Calculated properties

[harmonic transition-state theory on r2SCAN+rVV10//rev-vdW-DF2] reaction Rh(acac)(CO)2* → Rh(CH3C(O)CHC(CH2)O)(CO)2* + H* on Rh(111) precovered with 10.2 Si per nm², 1.57 nm² cell, acac: acetylacetonate (remark: the same calculation in rev-vdW-DF2 missed its lab check on clean surfaces' barriers; the slab's lower magnetic state isn't used; may be too fast, as any rise to the separated fragments isn't counted): log10 k_fwd (s⁻¹) at 200 °C = 2.8, log10 k_fwd (s⁻¹) at 300 °C = 4.5, log10 k_fwd (s⁻¹) at 400 °C = 5.7, log10 of the probability of reaction per surface impingement from the gas at 300 °C = 0.0
[harmonic transition-state theory on RPBE//rev-vdW-DF2] the reaction Ir(Me-amd)* + H* → Ir* + HMe-amd* on Al/Ir-terminated IrAl(110), HMe-amd: N,N'-dimethylacetamidine, Me-amd: N,N'-dimethylacetamidinate: log₁₀(k1/s⁻¹), forward step, per site with θ = 1 for each adsorbed reactant, T = 200 °C = -6.7, log₁₀(k1/s⁻¹), forward step, per site with θ = 1 for each adsorbed reactant, T = 300 °C = -3.7, log₁₀(k1/s⁻¹), forward step, per site with θ = 1 for each adsorbed reactant, T = 400 °C = -1.5, lg(k_rev/s⁻¹) at 300 °C, site-normalised, unit coverages = 12.4
[harmonic transition-state theory on r2SCAN+rVV10//rev-vdW-DF2] reaction Ta(N(CH3)2)N* → Ta(N(CH3)2)* + N* on N-terminated ε-TaN(10-11) (remark: the same calculation in rev-vdW-DF2 missed its lab check on barriers; the saddle has no imaginary mode on a rigid slab): log10 k_fwd (s⁻¹) at 200 °C = -4.0, log10 k_fwd (s⁻¹) at 300 °C = -1.1, log10 k_fwd (s⁻¹) at 400 °C = 0.9, lg(k_rev/s⁻¹) at 300 °C, site-normalised, unit coverages = 8.2
[harmonic transition-state theory on rev-vdW-DF2] surface reaction CH3CCH_ads → CH3CC_ads + H_ads on Al3Sc(111), Al/Sc termination (remark: this method missed its lab check on barriers): log10 k_fwd (s⁻¹) at 200 °C = -0.1, log10 k_fwd (s⁻¹) at 300 °C = 2.3, log10 k_fwd (s⁻¹) at 400 °C = 3.9, lg(k_rev/s⁻¹) at 300 °C, site-normalised, unit coverages = 4.4, log10 of the probability of reaction per surface impingement from the gas at 300 °C = 0.0
[harmonic transition-state theory on rev-vdW-DF2] the reaction Ir(Me-amd)(CO)2* + H* → Ir(CO)2* + HMe-amd* on Si-terminated IrSi(011) (axes b < a < c), HMe-amd: N,N'-dimethylacetamidine, Me-amd: N,N'-dimethylacetamidinate (remark: this method missed its lab check on barriers): log₁₀(k1/s⁻¹), forward step, per site with θ = 1 for each adsorbed reactant, T = 200 °C = 8.0, log₁₀(k1/s⁻¹), forward step, per site with θ = 1 for each adsorbed reactant, T = 300 °C = 8.8, log₁₀(k1/s⁻¹), forward step, per site with θ = 1 for each adsorbed reactant, T = 400 °C = 9.4, lg(k_rev/s⁻¹) at 300 °C, site-normalised, unit coverages = 2.3
[harmonic transition-state theory on r2SCAN+rVV10//rev-vdW-DF2] conversion of adsorbed H2O and adsorbed fluorine into adsorbed HF and adsorbed OH on Co(0001) (remark: the same calculation in rev-vdW-DF2 missed its lab check on barriers): log₁₀(k1/s⁻¹), forward step, per site with θ = 1 for each adsorbed reactant, T = 200 °C = 8.3, log₁₀(k1/s⁻¹), forward step, per site with θ = 1 for each adsorbed reactant, T = 300 °C = 8.8, log₁₀(k1/s⁻¹), forward step, per site with θ = 1 for each adsorbed reactant, T = 400 °C = 9.3, lg(k_rev/s⁻¹) at 300 °C, site-normalised, unit coverages = 11.0
[harmonic transition-state theory on rev-vdW-DF2] dissociation of adsorbed SiH4 into adsorbed SiH3 and H on Br-precovered Mo(110) (6.2 Br atoms per nm²), A = 1.12 nm² (remark: this method missed its lab check on clean surfaces' barriers; an adsorbed state may be short-lived; it may split as it lands): log10 k_fwd (s⁻¹) at 200 °C = 12.6, log10 k_fwd (s⁻¹) at 300 °C = 12.7, log10 k_fwd (s⁻¹) at 400 °C = 12.8
[harmonic transition-state theory on r2SCAN+rVV10//rev-vdW-DF2] Cl atom transfer from adsorbed SiH3Cl to the Si-terminated NbSi2(10-12) surface, leaving SiH3* (remark: the same calculation in rev-vdW-DF2 missed its lab check on barriers): log10 k_fwd (s⁻¹) at 200 °C = 10.0, log10 k_fwd (s⁻¹) at 300 °C = 10.4, log10 k_fwd (s⁻¹) at 400 °C = 10.7, lg(k_rev/s⁻¹) at 300 °C, site-normalised, unit coverages = 4.5, log10 of the probability of reaction per surface impingement from the gas at 300 °C = 0.0
[harmonic transition-state theory on RPBE//rev-vdW-DF2] RuH(PF2)2* → Ru(PF2)2* + H* on Ru(0001) (remark: no saddle, as the path falls straight to the products): log10 k_fwd (s⁻¹) at 200 °C = 13.0, log10 k_fwd (s⁻¹) at 300 °C = 13.0, log10 k_fwd (s⁻¹) at 400 °C = 12.9, lg(k_rev/s⁻¹) at 300 °C, site-normalised, unit coverages = 11.5
[harmonic transition-state theory on rev-vdW-DF2] surface reaction CCHCHCCHC_ads → CCHCHC_ads + CHC_ads over Ni(111) (remark: this method missed its lab check on barriers; the barrier may be too low, as DFT didn't follow the whole path): log10 k_fwd (s⁻¹) at 200 °C = 2.0, log10 k_fwd (s⁻¹) at 300 °C = 4.0, log10 k_fwd (s⁻¹) at 400 °C = 5.4, lg(k_rev/s⁻¹) at 300 °C, site-normalised, unit coverages = 4.9
[harmonic transition-state theory on optB88-vdW//rev-vdW-DF2] CFO* → CF* + O* on Cu(111) (remark: the same calculation in rev-vdW-DF2 missed its lab check on barriers): log10 k_fwd (s⁻¹) at 200 °C = -10.6, log10 k_fwd (s⁻¹) at 300 °C = -6.6, log10 k_fwd (s⁻¹) at 400 °C = -3.8, lg(k_rev/s⁻¹) at 300 °C, site-normalised, unit coverages = 5.9
[harmonic transition-state theory on rev-vdW-DF2] the reaction TaCl2* → TaCl* + Cl* on Al-terminated Al3Ta(110) (remark: this method missed its lab check on barriers): log10 k_fwd (s⁻¹) at 200 °C = 5.2, log10 k_fwd (s⁻¹) at 300 °C = 6.4, log10 k_fwd (s⁻¹) at 400 °C = 7.3, lg(k_rev/s⁻¹) at 300 °C, site-normalised, unit coverages = 10.3
[harmonic transition-state theory on r2SCAN+rVV10//rev-vdW-DF2] decomposition of adsorbed IrO(chd) to adsorbed IrO and adsorbed 1,3-cyclohexadiene on Ir(111), chd: 1,3-cyclohexadiene (remark: the same calculation in rev-vdW-DF2 missed its lab check on barriers): log10 k_fwd (s⁻¹) at 200 °C = -4.3, log10 k_fwd (s⁻¹) at 300 °C = -1.4, log10 k_fwd (s⁻¹) at 400 °C = 0.6, lg(k_rev/s⁻¹) at 300 °C, site-normalised, unit coverages = -6.8
[harmonic transition-state theory on r2SCAN+rVV10//rev-vdW-DF2] H elimination from adsorbed cyclo[C(CHC)CCHCHCH] to adsorbed cyclo[C(CHC)CCCHCH] plus adsorbed H on the Al-terminated RuAl(100) surface (remark: the same calculation in rev-vdW-DF2 missed its lab check on barriers): log10 k_fwd (s⁻¹) at 200 °C = 0.4, log10 k_fwd (s⁻¹) at 300 °C = 2.8, log10 k_fwd (s⁻¹) at 400 °C = 4.5, lg(k_rev/s⁻¹) at 300 °C, site-normalised, unit coverages = 5.0
[harmonic transition-state theory on optB88-vdW//rev-vdW-DF2] surface reaction SiF2I_ads → SiFI_ads + F_ads on NiSi(111), Ni/Si termination (remark: the same calculation in rev-vdW-DF2 missed its lab check on barriers): log10 k_fwd (s⁻¹) at 200 °C = 4.0, log10 k_fwd (s⁻¹) at 300 °C = 5.4, log10 k_fwd (s⁻¹) at 400 °C = 6.5
[harmonic transition-state theory on RPBE//rev-vdW-DF2] splitting of surface-bound NO into adsorbed nitrogen and oxygen atoms on Si-terminated Mo3Si(110) (remark: the saddle has no imaginary mode on a rigid slab): log10 k_fwd (s⁻¹) at 200 °C = 5.9, log10 k_fwd (s⁻¹) at 300 °C = 6.9, log10 k_fwd (s⁻¹) at 400 °C = 7.7, lg(k_rev/s⁻¹) at 300 °C, site-normalised, unit coverages = -6.8